Simulation summary

According to r²SCAN, La2NiCuC in P4/mmm has a free-carrier plasma frequency of 4.29 eV, an RMS Fermi velocity of 4.14 ×10⁵ m/s, a figure of merit ρ0λ of 11.9 ×10⁻¹⁶ Ω m², a minimum plasma frequency of 3.65 eV, a maximum Drude plasma frequency of 5.35 eV and a resistivity–mean free path product along the best axis of 7.60 ×10⁻¹⁶ Ω m². At the r²SCAN level, Cu3La2Pd4 in No. 64 shows a free-carrier plasma frequency of 2.97 eV, an RMS Fermi velocity of 3.98 ×10⁵ m/s, a figure of merit ρ0λ of 23.5 ×10⁻¹⁶ Ω m², a minimum plasma frequency of 2.92 eV, a maximum Drude plasma frequency of 3.01 eV and a resistivity–mean free path product along the best axis of 22.4 ×10⁻¹⁶ Ω m². According to r²SCAN, CaRhAl5 in P4/mmm has a free-carrier plasma frequency of 4.82 eV, an RMS Fermi velocity of 7.31 ×10⁵ m/s, a figure of merit ρ0λ of 16.2 ×10⁻¹⁶ Ω m², a minimum plasma frequency of 4.19 eV, a maximum Drude plasma frequency of 5.10 eV and a resistivity–mean free path product along the best axis of 14.2 ×10⁻¹⁶ Ω m². According to r²SCAN, Ag2Au2Zn3 in No. 12 has a free-carrier plasma frequency of 7.68 eV, an RMS Fermi velocity of 11.7 ×10⁵ m/s, a figure of merit ρ0λ of 10.2 ×10⁻¹⁶ Ω m², a minimum plasma frequency of 7.28 eV, a maximum Drude plasma frequency of 8.12 eV and a resistivity–mean free path product along the best axis of 9.30 ×10⁻¹⁶ Ω m². According to r²SCAN, Nb3S5 in No. 1 has a free-carrier plasma frequency of 0.50 eV, an RMS Fermi velocity of 1.52 ×10⁵ m/s, a figure of merit ρ0λ of 357 ×10⁻¹⁶ Ω m², a minimum plasma frequency of 0.32 eV, a maximum Drude plasma frequency of 0.60 eV and a resistivity–mean free path product along the best axis of 257 ×10⁻¹⁶ Ω m². According to r²SCAN, SrRu2C2 in Fddd has a free-carrier plasma frequency of 2.60 eV, an RMS Fermi velocity of 4.58 ×10⁵ m/s, a figure of merit ρ0λ of 34.6 ×10⁻¹⁶ Ω m², a minimum plasma frequency of 1.98 eV, a maximum Drude plasma frequency of 3.18 eV and a resistivity–mean free path product along the best axis of 23.3 ×10⁻¹⁶ Ω m². At the r²SCAN level, Pd2SbSn in No. 51 shows a free-carrier plasma frequency of 6.16 eV, an RMS Fermi velocity of 9.08 ×10⁵ m/s, a figure of merit ρ0λ of 12.3 ×10⁻¹⁶ Ω m², a minimum plasma frequency of 5.92 eV, a maximum Drude plasma frequency of 6.49 eV and a resistivity–mean free path product along the best axis of 11.4 ×10⁻¹⁶ Ω m². At the r²SCAN level, Ca3In3PtSn2 in No. 189 shows a free-carrier plasma frequency of 3.22 eV, an RMS Fermi velocity of 6.22 ×10⁵ m/s, a figure of merit ρ0λ of 31.3 ×10⁻¹⁶ Ω m², a minimum plasma frequency of 3.20 eV, a maximum Drude plasma frequency of 3.22 eV and a resistivity–mean free path product along the best axis of 29.3 ×10⁻¹⁶ Ω m². According to r²SCAN, PdS4Sc6 in No. 63 has a free-carrier plasma frequency of 2.50 eV, an RMS Fermi velocity of 3.00 ×10⁵ m/s, a figure of merit ρ0λ of 25.8 ×10⁻¹⁶ Ω m², a minimum plasma frequency of 1.88 eV, a maximum Drude plasma frequency of 3.12 eV and a resistivity–mean free path product along the best axis of 18.1 ×10⁻¹⁶ Ω m². At the r²SCAN level, BiIrZn in No. 139 shows a free-carrier plasma frequency of 4.64 eV, an RMS Fermi velocity of 6.47 ×10⁵ m/s, a figure of merit ρ0λ of 15.4 ×10⁻¹⁶ Ω m², a minimum plasma frequency of 4.24 eV, a maximum Drude plasma frequency of 4.83 eV and a resistivity–mean free path product along the best axis of 14.2 ×10⁻¹⁶ Ω m². According to r²SCAN, HfV2Fe9 in R-3m has a free-carrier plasma frequency of 2.72 eV, an RMS Fermi velocity of 2.90 ×10⁵ m/s, a figure of merit ρ0λ of 23.3 ×10⁻¹⁶ Ω m², a minimum plasma frequency of 2.71 eV, a maximum Drude plasma frequency of 2.74 eV and a resistivity–mean free path product along the best axis of 21.8 ×10⁻¹⁶ Ω m². According to r²SCAN, Ca2GaZn2 in No. 71 has a free-carrier plasma frequency of 4.49 eV, an RMS Fermi velocity of 6.80 ×10⁵ m/s, a figure of merit ρ0λ of 17.4 ×10⁻¹⁶ Ω m², a minimum plasma frequency of 3.81 eV, a maximum Drude plasma frequency of 5.04 eV and a resistivity–mean free path product along the best axis of 14.4 ×10⁻¹⁶ Ω m². At the r²SCAN+U level, CuLiNpO4 in No. 74 shows a free-carrier plasma frequency of 0.20 eV, an RMS Fermi velocity of 0.95 ×10⁵ m/s, a minimum plasma frequency of 0.16 eV, a maximum Drude plasma frequency of 0.26 eV, a resistivity–mean free path product along the best axis of 823 ×10⁻¹⁶ Ω m² and a current spin polarization of 98 %. According to r²SCAN, Pt2InSn2 in P63/mmc has a free-carrier plasma frequency of 5.71 eV, an RMS Fermi velocity of 8.94 ×10⁵ m/s, a figure of merit ρ0λ of 14.1 ×10⁻¹⁶ Ω m², a minimum plasma frequency of 4.24 eV, a maximum Drude plasma frequency of 6.32 eV and a resistivity–mean free path product along the best axis of 11.6 ×10⁻¹⁶ Ω m². At the r²SCAN level, AgCo4Se8 in No. 216 shows a free-carrier plasma frequency of 2.52 eV, an RMS Fermi velocity of 2.67 ×10⁵ m/s and a figure of merit ρ0λ of 23.4 ×10⁻¹⁶ Ω m². According to r²SCAN, Au6Pd12Sb in No. 148 has a free-carrier plasma frequency of 3.97 eV, an RMS Fermi velocity of 4.06 ×10⁵ m/s, a figure of merit ρ0λ of 14.6 ×10⁻¹⁶ Ω m², a minimum plasma frequency of 3.70 eV, a maximum Drude plasma frequency of 4.48 eV and a resistivity–mean free path product along the best axis of 11.8 ×10⁻¹⁶ Ω m². According to r²SCAN, Nb3Mn7FeIn in P3m1 has a free-carrier plasma frequency of 1.18 eV, an RMS Fermi velocity of 1.01 ×10⁵ m/s, a figure of merit ρ0λ of 38.6 ×10⁻¹⁶ Ω m², a minimum plasma frequency of 1.10 eV, a maximum Drude plasma frequency of 1.22 eV and a resistivity–mean free path product along the best axis of 36.1 ×10⁻¹⁶ Ω m². According to r²SCAN, GaHf2V3 in No. 166 has a free-carrier plasma frequency of 3.65 eV, an RMS Fermi velocity of 2.74 ×10⁵ m/s, a figure of merit ρ0λ of 11.0 ×10⁻¹⁶ Ω m², a minimum plasma frequency of 3.50 eV, a maximum Drude plasma frequency of 3.94 eV and a resistivity–mean free path product along the best axis of 9.38 ×10⁻¹⁶ Ω m². According to r²SCAN, RhSn2Sr2 in No. 12 has a free-carrier plasma frequency of 2.56 eV, an RMS Fermi velocity of 3.66 ×10⁵ m/s, a figure of merit ρ0λ of 31.7 ×10⁻¹⁶ Ω m², a minimum plasma frequency of 1.51 eV, a maximum Drude plasma frequency of 3.59 eV and a resistivity–mean free path product along the best axis of 17.5 ×10⁻¹⁶ Ω m². According to r²SCAN+rVV10, La5PSe4 in No. 139 has a free-carrier plasma frequency of 4.49 eV, an RMS Fermi velocity of 6.59 ×10⁵ m/s, a figure of merit ρ0λ of 16.7 ×10⁻¹⁶ Ω m², a minimum plasma frequency of 3.94 eV, a maximum Drude plasma frequency of 4.75 eV and a resistivity–mean free path product along the best axis of 15.0 ×10⁻¹⁶ Ω m². At the r²SCAN level, Ru2Sc3Zr in No. 123 shows a free-carrier plasma frequency of 4.42 eV, an RMS Fermi velocity of 4.20 ×10⁵ m/s, a figure of merit ρ0λ of 11.6 ×10⁻¹⁶ Ω m², a minimum plasma frequency of 3.16 eV, a maximum Drude plasma frequency of 4.93 eV and a resistivity–mean free path product along the best axis of 9.68 ×10⁻¹⁶ Ω m². At the r²SCAN level, filled skutterudite Fe4P12Pr shows a free-carrier plasma frequency of 1.58 eV, an RMS Fermi velocity of 1.72 ×10⁵ m/s and a figure of merit ρ0λ of 39.0 ×10⁻¹⁶ Ω m². At the r²SCAN level, V2WCr in Fm-3m shows a free-carrier plasma frequency of 4.94 eV, an RMS Fermi velocity of 4.29 ×10⁵ m/s and a figure of merit ρ0λ of 9.15 ×10⁻¹⁶ Ω m². According to r²SCAN, MgNi9Zr2 in No. 123 has a free-carrier plasma frequency of 2.93 eV, an RMS Fermi velocity of 3.31 ×10⁵ m/s, a figure of merit ρ0λ of 24.1 ×10⁻¹⁶ Ω m², a minimum plasma frequency of 2.42 eV, a maximum Drude plasma frequency of 3.16 eV and a resistivity–mean free path product along the best axis of 20.6 ×10⁻¹⁶ Ω m².